{"formula": "BN", "sg": "F-43m", "case": "Cr on B's site, charge +1, spin 1, about Td symmetry, nucleus: B with 4 N at 1.56 to 1.57 Å, 4.43 Å from the atom with the most spin, mean of 12 alike", "xc": "DFT-HSE06", "remark": "in a test radical the isotropic part was over 25% off the all-electron value", "isotropic ¹¹B hyperfine coupling a [MHz]": -0.01, "axial ¹¹B hyperfine coupling b (A∥ = a + 2b) [MHz]": 0.28}